DFT results

Task: estimate the TM result for a (10-11) film of Co2PtNi2 (about 9 Å thick (on the ordered crystal's own axes), with Pd for the outermost Co).
Answer: magnetization M 0.92 μB/atom

Task: estimate the DFT (r2SCAN) result for a (110)-oriented film of Fe$_3$PtNi$_2$ intermetallic (approximately 7 Å thick, indexed in the ordered unit cell, with Mn on the outermost Fe sites).
Answer: magnetization M 2.12 μB/atom

Q: What does DFT (PBEsol) give for Cr2Fe [Fmmm]?
A: The magnetization M is 0.62 μB/atom.

Q: What does DFT (r2SCAN) give for the (001) facet of platinum nickel phosphide Pt$_6$Ni$_5$P [Immm] (5.7 Å thick)?
A: The magnetization M is 0.49 μB/atom.

Task: estimate the PBEsol+SOC result for a (110)-oriented film of Co$_2$Pt intermetallic (film thickness ~7 Å, {100}-oriented with respect to the parent cubic axes, Rh in place of the outermost Co).
Answer: magnetization M 0.84 μB/atom

Task: estimate the DFT (r2SCAN) result for a (001)-oriented film of Pt$_5$Ni$_4$ intermetallic (film thickness ~8 Å, {210}-oriented with respect to the parent cubic axes, Au in place of the outermost Ni).
Answer: magnetization M 0.37 μB/atom

Q: What does DFT (PBEsol) give for the (100) facet of titanium niobium oxide TiNbO$_4$ [Pmma] (5.8 Å thick)?
A: The magnetization M is 0.05 μB/atom.

Q: What does DFT (PBEsol) give for the (001) facet of americium iodide AmI$_2$ [P2$_1$/c] (7.6 Å thick)?
A: The magnetization M is 2.33 μB/atom.

Q: What does DFT-LDA give for Mg3HfTiMnN6 [C2]?
A: The magnetization M is 0.25 μB/atom.

Task: estimate the DFT (PBEsol) result for the (100) surface of Co3B [Pnma] (10.2 Å film).
Answer: magnetization M 0.88 μB/atom

Q: What does r2SCAN+rVV10 give for the (100) surface of Fe4Co5 [I4/mmm] (8.4 Å film)?
A: The magnetization M is 2.36 μB/atom.

Q: What does DFT (PBEsol) give for the (010) surface of TaNbMnB4 [Imm2] (6.4 Å film)?
A: The magnetization M is 0.29 μB/atom.